Computed values

PdS<sub>2</sub>Se<sub>4</sub>V<sub>2</sub> (C2/m, monoclinic), ultrathin sheet, layer number N = 1 / rVV10 / cleavage energy: 0.50 J/m²
CdI<sub>2</sub> (P-3m1, trigonal), ultrathin sheet, 2 layers thick / HSE06+D3 / cleavage energy: 0.14 J/m²
MgO<sub>4</sub>Sn<sub>3</sub> (C2/m, monoclinic), ultrathin sheet, layer number N = 1 / rVV10 / cleavage energy: 0.43 J/m²
SSn (Cmc2<sub>1</sub>, orthorhombic), ultrathin sheet, 5 layers thick / rVV10 / cleavage energy: 0.54 J/m²
Nb2Se (P4/nmm), sheet, 3 layers / r2SCAN+D3(BJ) / cleavage energy: 0.71 J/m²
YHBrI (P63mc), sheet, 1 layer / HSE06+D3 / cleavage energy: 0.17 J/m²
BiInS (C2/m, monoclinic), ultrathin sheet, 3 layers thick / HSE06+D3 / cleavage energy: 0.26 J/m²
ScPoBr (Pmmn), sheet, 1 layer / r2SCAN+D3(BJ) / cleavage energy: 0.24 J/m²
Se<sub>2</sub>Te (R-3m, rhombohedral), ultrathin sheet, 3 layers thick / r2SCAN+D3(BJ) / cleavage energy: 0.34 J/m²
S<sub>6</sub>Sn<sub>2</sub>Ti (P-31m, trigonal), ultrathin sheet, 2 layers thick / rev-vdW-DF2 / cleavage energy: 0.25 J/m²
TiSTe (P2/m), sheet, 4 layers / rVV10 / cleavage energy: 0.47 J/m²
MgSc2Br6 (C2/m), sheet, 3 layers / r2SCAN+D3(BJ) / cleavage energy: 0.24 J/m²